DFT results

At the r2SCAN+rVV10 level, a surface O atom (bonded to Si, and to Si of the adsorbate; 0.4 Å below the adsorbate-free surface's top heavy atom) beside the adsorbed product of the step O-SiPh(OMe)2* + H2O → O-SiPh(OH)(OMe)* + MeOH (earlier: SiPh(OMe)3 binds at O-H and loses OMe as MeOH) on α-cristobalite SiO2(101) with 4.9 Q³ silanols/nm² (coverage = 0.61/nm2) (remark: the product may have lower forms) shows a r(O-Si) of 1.61 Å and a bond length between surface O and adsorbate Si of 1.62 Å.